First-principles data

Ag2F7InMg weberite, hole transport / r2SCAN+SOC (remark: The holes are so heavy that they may hop rather than move in bands, which the calculation assumes) / Seebeck coefficient at 900 K (doping 1e+18 per cm³) 873 μV/K / Seebeck coefficient at 900 K (doping 1e+19 per cm³) 680 μV/K / Seebeck coefficient at 900 K (doping 1e+20 per cm³) 482 μV/K / Seebeck coefficient at 900 K (doping 1e+21 per cm³) 282 μV/K
tetragonal GeIn2N4Zn (space group I-42m), at T = 600 K / r²SCAN / median free path (heat carriers) 87 nm / median speed (heat carriers) 3.2 km/s / median lifetime (heat carriers) 23 ps
hexagonal O8Ti3Zn2 (space group P6_3mc) / r²SCAN / powder d 2.44 pm/V / largest d with pump and harmonic polarised alike 4.38 pm/V / Miller ratio 0.032 pm/V
olivine AsLiMgO4, n-type conduction / r2SCAN+SOC / Seebeck coefficient at 600 K (doping 1e+18 per cm³) -496 μV/K / Seebeck coefficient at 600 K (doping 1e+19 per cm³) -300 μV/K / Seebeck coefficient at 600 K (doping 1e+20 per cm³) -128 μV/K
monoclinic BN2Na3 (space group P2_1/c) / r²SCAN / electron Frohlich coupling 2.20 / electron polaron binding 109 meV / electron polaron mass 0.70 m_e / hole Frohlich coupling 6.07 / mean longitudinal polar phonon 48 meV
anti-post-perovskite NPV3 / r²SCAN / rms displacement at 298 K (V, a) 0.065 Å / rms displacement at 298 K (V, b) 0.074 Å / rms displacement at 298 K (V, c) 0.058 Å / rms displacement at 298 K (P, a) 0.057 Å / rms displacement at 298 K (P, b) 0.068 Å / rms displacement at 298 K (P, c) 0.062 Å
D022 niobium trialuminide / r²SCAN / percent change of axes for 1 percent of volume (a) 0.33 / percent change of axes for 1 percent of volume (c) 0.35
Ba3Sb2O6 (space group P-1), electrons / r2SCAN+SOC / highest power factor over relaxation time (300 K) 6.9 ×10¹⁰ W/(m K² s) / highest power factor over relaxation time (600 K) 7.6 ×10¹⁰ W/(m K² s) / highest power factor over relaxation time (900 K) 9.3 ×10¹⁰ W/(m K² s)
CuFe5O8 (space group F-43m) / PBEsol+U (remark: without LO-TO splitting) / highest zone-center phonon frequency 629 cm-1
trigonal F2O6P2Pt (space group P-3), n-type conduction / HSE06+SOC (remark: The electrons are so heavy that they may hop rather than move in bands, which the calculation assumes) / Seebeck coefficient at 900 K (doping 1e+18 per cm³) -889 μV/K / Seebeck coefficient at 900 K (doping 1e+19 per cm³) -691 μV/K / Seebeck coefficient at 900 K (doping 1e+20 per cm³) -492 μV/K / Seebeck coefficient at 900 K (doping 1e+21 per cm³) -292 μV/K
BaP4Te2 (space group Pnma) / r2SCAN+rVV10 / rms displacement at 298 K (Te, a) 0.112 Å / rms displacement at 298 K (Te, b) 0.115 Å / rms displacement at 298 K (Te, c) 0.124 Å
orthorhombic Ba2GeN2 (space group Cmce) / r²SCAN / rms displacement at 298 K (N, a) 0.146 Å / rms displacement at 298 K (N, b) 0.098 Å / rms displacement at 298 K (N, c) 0.118 Å